Computed values

crystal  symmetry  system  method  remark  result
FeCoHfSi2  I-4m2  Mn_Co defect, 1 in 5  DFT-PBEsol  -  lattice parameter along the a axis 3.744 Å; lattice constant c 9.409 Å; ⟨d⟩ from the doped site to its 4 NNs 2.267 Å; relative change in volume per atom 0.634 %
Al4CO4  Cmc21  Pb_Al defect (site 3 of 3), 6.25% Pb  DD-r2SCANH  doubtful  calculated largest energy gap near the Fermi level 3.206 eV
ordered PtS1.5Se0.5  -  sheet  HSEsol  -  ionization energy 6.7 eV
HfTi4Se8Te2  P-3m1  neutral Ti_i defect, 45-atom cell  rev-vdW-DF2  -  density of states within about 0.4 eV of the Fermi energy 0.501 states/eV per atom
CaY4Rh5  P4/mmm  (110) face, 9.6 Å film  DFT-r2SCAN  -  vacuum work function 3.5 eV
ZrTaSe2Te2  P-3m1  neutral Te_i defect, 24-atom cell, from the pure elements  rVV10  -  energy of formation 2.3 eV
La8GeSe4S3  R-3m  neutral v_Se defect (site 1 of 2), 32-atom cell, from the pure elements  DFT-r2SCAN  -  energy of formation 4.7 eV
BaPd2InGe  P4/nmm  (100) face, 9.0 Å film  DFT-PBEsol  doubtful  density of states within about 0.2 eV of the Fermi energy 0.748 states/eV per atom
Pb2Sn2SeTe3  C2/m  (010) face, 8.9 Å film  r2SCAN+rVV10  -  electron affinity 3.8 eV
SrAuP  I41md  -  DFT-PBEsol  -  wavenumber of the lowest-lying optical phonon at the Brillouin zone centre (negative if imaginary) 59.13 cm-1
MnFe3Si4  R3  -  HISS  -  density of states within about 0.4 eV of the Fermi energy 0.260 states/eV per atom; degree of spin polarisation around EF -38.08 %; maximum local spin moment 2.958 Bohr magnetons
BaCuSbTe3  P21/m  -  DFT-r2SCAN  doubtful  directionally averaged hole effective mass (harmonic mean) 0.913 m₀